Simulation summary

PdCu5 (F-43m)
functional: PBE
enthalpy of formation: 0.04 eV/atom

Th5GeS4 (I4/mmm)
functional: PBE
enthalpy of formation: -1.63 eV/atom

LiPt2Al (Fm-3m, no. 225)
functional: r2SCAN
enthalpy of formation: -0.99 eV/atom

TlTaS3 (Pnma, no. 62)
functional: r2SCAN
enthalpy of formation: -0.96 eV/atom

InOBr (Pmmn)
functional: HSE06+D3
enthalpy of formation: -1.37 eV/atom

Gd2Os2I (P-6m2, no. 187)
functional: r2SCAN
enthalpy of formation: -0.62 eV/atom

CoNiSi4 (P4/mmm), no spin
functional: r2SCAN
enthalpy of formation: -0.42 eV/atom

ScOsSi (P-62m, no. 189)
functional: r2SCAN
enthalpy of formation: -0.88 eV/atom

α-ZrNI (Pmmn)
functional: r2SCAN+rVV10
enthalpy of formation: -1.67 eV/atom

TiNbMoB6 (P-6m2, no. 187)
functional: r2SCAN
enthalpy of formation: -0.73 eV/atom

CeSbH (P63/mmc, no. 194)
functional: r2SCAN+rVV10
enthalpy of formation: -0.86 eV/atom

NaBH3 (C2/m, no. 12)
functional: r2SCAN
enthalpy of formation: -0.36 eV/atom

GaAlPSe (R3m)
functional: optB86b-vdW
enthalpy of formation: -0.60 eV/atom

Eu2O2S (P-3m1, no. 164)
functional: r2SCAN
enthalpy of formation: -2.84 eV/atom

LaTeI (Pmmn, no. 59)
functional: rev-vdW-DF2
enthalpy of formation: -1.51 eV/atom

TiIrGe (Pnma)
functional: r2SCAN
enthalpy of formation: -0.78 eV/atom

ErBiO3 (Pnma, no. 62)
functional: r2SCAN
enthalpy of formation: -2.53 eV/atom

ThFeC2 (Amm2, no. 38)
functional: r2SCAN
enthalpy of formation: -0.24 eV/atom

LiBiCdCl6 (P312, no. 149)
functional: r2SCAN+rVV10
enthalpy of formation: -1.47 eV/atom

Th7As4O8 (P2/m, no. 10)
functional: r2SCAN
enthalpy of formation: -3.07 eV/atom

MnFeSb (P4/nmm)
functional: r2SCAN
enthalpy of formation: -0.04 eV/atom

Zn3S2Cl2 (Cm, no. 8)
functional: r2SCAN
enthalpy of formation: -1.09 eV/atom

zirconium phosphite (Zr(HPO3)2) (P-3m1, no. 164)
functional: r2SCAN+rVV10
enthalpy of formation: -2.33 eV/atom

Rb2B4N4S (P63/mmc)
functional: r2SCAN
enthalpy of formation: -1.29 eV/atom